Computed values

compound & space group & theory & result \\
\hline
tetragonal LaCu$_4$AsP$_2$ & P4/nmm & r2SCAN meta-GGA & orbital-resolved DOS at E$_F$ for La 5d (eV⁻¹ per La atom) 0.22; orbital-resolved DOS at E$_F$ for La 4f (eV⁻¹ per La atom) 0.081; orbital-resolved DOS at E$_F$ for Cu 3d (eV⁻¹ per Cu atom) 0.061; orbital-resolved DOS at E$_F$ for As 4s (eV⁻¹ per As atom) 0.008; orbital-resolved DOS at E$_F$ for As 4p (eV⁻¹ per As atom) 0.23; orbital-resolved DOS at E$_F$ for P 3p (eV⁻¹ per P atom) 0.12 \\
CaPtZn11 & C2/m & r2SCAN meta-GGA & average net Bader charge per Ca atom 1.38 e; average net Bader charge per Pt atom -1.27 e; average net Bader charge per Zn atom -0.01 e \\
orthorhombic Ti$_5$Au$_6$Al & Immm & r2SCAN meta-GGA & average Bader volume of Ti 11.0 Å3; average Bader volume of Au 23.7 Å3; average Bader volume of Al 5.8 Å3 \\
rhombohedral Nb$_3$Fe$_8$Cu & R3m & r2SCAN meta-GGA & N(E$_F$) 0.79 per eV per atom \\